Calculated properties

crystal, space group, system, theory, remark, result
cubic Ag, Fm3̄m, "unsupported 0.71-nm-thick nanosheet with (111) faces, made, 3-atomic-layer slab, ordered F adsorption on the top side at a coverage of 6.9 × 10¹⁴ atoms/cm², conduction along [12̄1] at 300 K", r2SCAN, not checked against measurements, width-normalized ballistic conductance at ΔE_F = -0.2 eV 6.49 G₀/nm; width-normalized ballistic conductance at ΔE_F = -0.1 eV 6.62 G₀/nm; width-normalized ballistic conductance at ΔE_F = +0.1 eV 6.54 G₀/nm; width-normalized ballistic conductance at ΔE_F = +0.2 eV 6.69 G₀/nm
cubic CoSi, P2₁3, "unsupported 0.76-nm-thick nanosheet with (111) faces, made, non-symmetric slab of 12 atomic layers, top terminated by Co at 0.71 Å above the next Si plane, ordered F adsorbate layer at 3 atoms/nm² on that face, 300 K, conduction along [12̄1]", RPBE on rescaled r2SCAN geometries, not checked against measurements; functionals differ widely on its moments, G_ball/W 2.47 G₀/nm; ballistic conductance per unit area 0.248 ×10¹⁵ S/m²; ballistic conductance per unit area normalised by its bulk value 3.25; CRTA conductivity divided by the bulk value at identical τ 2.43; majority-spin fraction of the ballistic conductance 49 %; ballistic conductance normalised by that of the bare film for the same transport direction 0.930
AuAl2, Fm-3m, "free-standing 0.85 nm thick (110) film, 4 atomic layers, 300 K, current along [001]", PBEsol on rescaled r2SCAN geometries, not checked against measurements, G_ball/W 7.89 G₀/nm; ballistic conductance per unit area 0.720 ×10¹⁵ S/m²; ballistic conductance per unit area normalised by its bulk value 0.970; CRTA conductivity divided by the bulk value at identical τ 0.688
tetragonal Al₂Cu, I4/mcm, "unsupported 1.1-nm-thick nanosheet with (100) faces, made, 11-layer slab, Al-terminated on both sides, outermost Al–Al interlayer spacing 1.09 Å before relaxation, ordered Cl adlayer on the top surface at 3.5 atoms/nm², transport along [001] at 300 K", RPBE on rescaled r2SCAN geometries, not checked against measurements; partly reconstructed from the ideal cut, G_ball/W 12.4 G₀/nm; ballistic conductance per unit area 0.857 ×10¹⁵ S/m²; ballistic conductance per unit area normalised by its bulk value 0.759; CRTA conductivity divided by the bulk value at identical τ 0.597; ballistic conductance normalised by that of the bare film for the same transport direction 0.857
tetragonal Pt₂Si, I4/mmm, "unsupported 0.81-nm-thick nanosheet with (112) faces, made, 4-atomic-layer film with current flowing along [11̄0] at 300 K", r2SCAN, not checked against measurements, G_ball/W 5.82 G₀/nm; ballistic conductance per unit area 0.553 ×10¹⁵ S/m²; ballistic conductance per unit area normalised by its bulk value 1.03; CRTA conductivity divided by the bulk value at identical τ 0.703
cubic TaN, Fm3̄m, "unsupported 1.76-nm-thick nanosheet with (100) faces, made, 8-atomic-layer film with current flowing along [001] at 300 K", r2SCAN, not checked against measurements, G_ball/W 22.4 G₀/nm; ballistic conductance per unit area 0.985 ×10¹⁵ S/m²; ballistic conductance per unit area normalised by its bulk value 0.663; CRTA conductivity divided by the bulk value at identical τ 0.520
tetragonal WSi₂, I4/mmm, "unsupported 3.12-nm-thick nanosheet with (001) faces, made, 24-atomic-layer slab, both surfaces Si-terminated, unrelaxed spacing of 1.29 Å to the subsurface W layer, T = 300 K, transport along [010]", PBEsol on rescaled r2SCAN geometries, not checked against measurements, G_ball/W 8.69 G₀/nm; ballistic conductance per unit area 0.216 ×10¹⁵ S/m²; ballistic conductance per unit area normalised by its bulk value 1.59; CRTA conductivity divided by the bulk value at identical τ 1.22
hexagonal TaSi₂, P6₂22, "unsupported 1.61-nm-thick nanosheet with (101̄0) faces, made, atomic layers: 23, termination: Si on both faces, as-cut spacing to next Si layer: 0.66 Å, temperature: 300 K, transport direction: [0001]", PBEsol + non-self-consistent spin-orbit coupling on rescaled r2SCAN geometries, not checked against measurements, width-normalized ballistic conductance at ΔE_F = -0.2 eV 3.69 G₀/nm; width-normalized ballistic conductance at ΔE_F = -0.1 eV 4.52 G₀/nm; width-normalized ballistic conductance at ΔE_F = +0.1 eV 5.07 G₀/nm; width-normalized ballistic conductance at ΔE_F = +0.2 eV 4.42 G₀/nm
tetragonal NbAs, I4₁md, "unsupported 0.68-nm-thick nanosheet with (112) faces, made, [11̄0] transport at 300 K, asymmetrically terminated film of 6 atomic planes, Nb-terminated top side decorated with ordered Cl adatoms at an areal density of 3.2 nm⁻²", r2SCAN, "not checked against measurements; magnetic here, unlike the bulk, perhaps spuriously; functionals differ widely on its moments; very sensitive to the Fermi level", G_ball/W 0.776 G₀/nm; ballistic conductance per unit area 0.0885 ×10¹⁵ S/m²; ballistic conductance per unit area normalised by its bulk value 1.57; CRTA conductivity divided by the bulk value at identical τ 0.673; majority-spin fraction of the ballistic conductance 87 %
Ta2N, P-3m1, "free-standing 0.98 nm thick (0001) film, 6 atomic layers, both faces Ta-terminated and cut 1.26 Å above the next N layer, 300 K, current along [11-20]", PBEsol + non-self-consistent spin-orbit coupling on rescaled r2SCAN geometries, not checked against measurements, width-normalized ballistic conductance at ΔE_F = -0.2 eV 10.8 G₀/nm; width-normalized ballistic conductance at ΔE_F = -0.1 eV 9.25 G₀/nm; width-normalized ballistic conductance at ΔE_F = +0.1 eV 8.07 G₀/nm; width-normalized ballistic conductance at ΔE_F = +0.2 eV 8.15 G₀/nm
hexagonal Re, P6₃/mmc, "unsupported 1.12-nm-thick nanosheet with (0001) faces, made, 5-atomic-layer film with current flowing along [112̄0] at 300 K", RPBE on rescaled r2SCAN geometries, not checked against measurements, width-normalized ballistic conductance at ΔE_F = -0.2 eV 17.1 G₀/nm; width-normalized ballistic conductance at ΔE_F = -0.1 eV 17.7 G₀/nm; width-normalized ballistic conductance at ΔE_F = +0.1 eV 18.4 G₀/nm; width-normalized ballistic conductance at ΔE_F = +0.2 eV 18.6 G₀/nm
hexagonal WC, P6̄m2, "unsupported 1.28-nm-thick nanosheet with (0001) faces, made, 9-atomic-layer slab, W termination on both surfaces, ordered Cl overlayer adsorbed on the upper one at a coverage of 6.8 atoms/nm², 300 K, current ∥ [112̄0]", r2SCAN, not checked against measurements; the adsorbed atoms are so close that they probably repel and overlap, G_ball/W 5.53 G₀/nm; ballistic conductance per unit area 0.335 ×10¹⁵ S/m²; ballistic conductance per unit area normalised by its bulk value 1.27; CRTA conductivity divided by the bulk value at identical τ 0.998; ballistic conductance normalised by that of the bare film for the same transport direction 0.851
tetragonal Al₃Os₂, I4/mmm, "unsupported 2.2-nm-thick nanosheet with (110) faces, made, 10-atomic-layer film with current flowing along [11̄0] at 300 K", PBEsol on rescaled r2SCAN geometries, not checked against measurements, width-normalized ballistic conductance at ΔE_F = -0.2 eV 17.0 G₀/nm; width-normalized ballistic conductance at ΔE_F = -0.1 eV 15.8 G₀/nm; width-normalized ballistic conductance at ΔE_F = +0.1 eV 11.5 G₀/nm; width-normalized ballistic conductance at ΔE_F = +0.2 eV 10.1 G₀/nm
tetragonal NbP, I4₁md, "unsupported 0.67-nm-thick nanosheet with (100) faces, made, 4-atomic-layer slab, ordered N adsorption on the top side at a coverage of 2.6 × 10¹⁴ atoms/cm², conduction along [001] at 300 K", PBEsol on rescaled r2SCAN geometries, not checked against measurements; functionals differ widely on its moments, width-normalized ballistic conductance at ΔE_F = -0.2 eV 1.11 G₀/nm; width-normalized ballistic conductance at ΔE_F = -0.1 eV 1.58 G₀/nm; width-normalized ballistic conductance at ΔE_F = +0.1 eV 2.19 G₀/nm; width-normalized ballistic conductance at ΔE_F = +0.2 eV 2.03 G₀/nm
tetragonal Ta₂Si, I4/mcm, "unsupported 0.29-nm-thick nanosheet with (110) faces, made, 3-atomic-layer slab, both surfaces Ta-terminated, unrelaxed spacing of 0.75 Å to the subsurface Si layer, T = 300 K, transport along [11̄1̄]", r2SCAN, "not checked against measurements; the relaxation wasn't fully converged; magnetic here, unlike the bulk, perhaps spuriously; functionals differ widely on its moments", width-normalized ballistic conductance at ΔE_F = -0.2 eV 4.04 G₀/nm; width-normalized ballistic conductance at ΔE_F = -0.1 eV 3.82 G₀/nm; width-normalized ballistic conductance at ΔE_F = +0.1 eV 3.54 G₀/nm; width-normalized ballistic conductance at ΔE_F = +0.2 eV 3.50 G₀/nm
cubic AlOs, Pm3̄m, "unsupported 0.42-nm-thick nanosheet with (110) faces, made, 2-atomic-layer film with current flowing along [001] at 300 K", PBEsol + non-self-consistent spin-orbit coupling on rescaled r2SCAN geometries, not checked against measurements, width-normalized ballistic conductance at ΔE_F = -0.2 eV 7.94 G₀/nm; width-normalized ballistic conductance at ΔE_F = -0.1 eV 7.96 G₀/nm; width-normalized ballistic conductance at ΔE_F = +0.1 eV 7.48 G₀/nm; width-normalized ballistic conductance at ΔE_F = +0.2 eV 6.78 G₀/nm
hexagonal Co, P6₃/mmc, "unsupported 1.19-nm-thick nanosheet with (0001) faces, made, 6-atomic-layer slab, ordered N adsorption on the top side at a coverage of 9.6 × 10¹⁴ atoms/cm², conduction along [11̄00] at 300 K", RPBE on rescaled PBEsol geometries, not checked against measurements, G_ball/W 14.6 G₀/nm; ballistic conductance per unit area 0.927 ×10¹⁵ S/m²; ballistic conductance per unit area normalised by its bulk value 0.895; CRTA conductivity divided by the bulk value at identical τ 0.645; majority-spin fraction of the ballistic conductance 44 %
TaP, I41md, "free-standing 0.57 nm thick (001) film, 4 atomic layers, unlike faces with the top one Ta-terminated, with 9 Cl atoms/nm² adsorbed in an ordered layer on the top face, 300 K, current along the more conductive in-plane <100> axis", PBEsol on rescaled r2SCAN geometries, not checked against measurements, G_ball/W 5.58 G₀/nm; ballistic conductance per unit area 0.764 ×10¹⁵ S/m²; ballistic conductance per unit area normalised by its bulk value 15.0; CRTA conductivity divided by the bulk value at identical τ 10.3
Cu3Al, Pmmn, "free-standing 0.63 nm thick (100) film, with the a axis shorter than b, 3 atomic layers, 300 K, current along [001]", RPBE on rescaled r2SCAN geometries, not checked against measurements, width-normalized ballistic conductance at ΔE_F = -0.2 eV 7.95 G₀/nm; width-normalized ballistic conductance at ΔE_F = -0.1 eV 8.08 G₀/nm; width-normalized ballistic conductance at ΔE_F = +0.1 eV 7.60 G₀/nm; width-normalized ballistic conductance at ΔE_F = +0.2 eV 7.74 G₀/nm
tetragonal TiAl₃, I4/mmm, "unsupported 2.97-nm-thick nanosheet with (112) faces, made, D022 structure, 13 atomic planes, 300 K, transport direction [111̄]", PBEsol on rescaled r2SCAN geometries, not checked against measurements; functionals differ widely on its moments, G_ball/W 13.9 G₀/nm; ballistic conductance per unit area 0.363 ×10¹⁵ S/m²; ballistic conductance per unit area normalised by its bulk value 0.706; CRTA conductivity divided by the bulk value at identical τ 0.467
cubic Pt, Fm3̄m, "unsupported 1.13-nm-thick nanosheet with (111) faces, made, 5-atomic-layer slab, ordered H adsorption on the top side at a coverage of 7.5 × 10¹⁴ atoms/cm², conduction along [12̄1] at 300 K", r2SCAN on rescaled PBEsol geometries, not checked against measurements, width-normalized ballistic conductance at ΔE_F = -0.2 eV 24.2 G₀/nm; width-normalized ballistic conductance at ΔE_F = -0.1 eV 25.3 G₀/nm; width-normalized ballistic conductance at ΔE_F = +0.1 eV 19.8 G₀/nm; width-normalized ballistic conductance at ΔE_F = +0.2 eV 17.6 G₀/nm
orthorhombic HfSi₂, Cmcm, "unsupported 0.83-nm-thick nanosheet with (110) faces, made, atomic layers: 14, termination: Si on both faces, as-cut spacing to next Si layer: 0.38 Å, temperature: 300 K, transport direction: [11̄0]", PBEsol + non-self-consistent spin-orbit coupling on rescaled r2SCAN geometries, not checked against measurements, G_ball/W 2.53 G₀/nm; ballistic conductance per unit area 0.238 ×10¹⁵ S/m²; ballistic conductance per unit area normalised by its bulk value 0.942; CRTA conductivity divided by the bulk value at identical τ 0.511
cubic Al₂Pt, Fm3̄m, "unsupported 0.42-nm-thick nanosheet with (110) faces, made, 2-atomic-layer film with current flowing along [11̄0] at 300 K", PBEsol on rescaled r2SCAN geometries, not checked against measurements, G_ball/W 5.76 G₀/nm; ballistic conductance per unit area 1.07 ×10¹⁵ S/m²; ballistic conductance per unit area normalised by its bulk value 1.20; CRTA conductivity divided by the bulk value at identical τ 0.821
Ti, P63/mmc, "free-standing 3.94 nm thick (0001) film, 17 atomic layers, 300 K, current along [11-20]", PBEsol on rescaled r2SCAN geometries, not checked against measurements; functionals differ widely on its moments, G_ball/W 36.1 G₀/nm; ballistic conductance per unit area 0.718 ×10¹⁵ S/m²; ballistic conductance per unit area normalised by its bulk value 1.10; CRTA conductivity divided by the bulk value at identical τ 0.947; majority-spin fraction of the ballistic conductance 50 %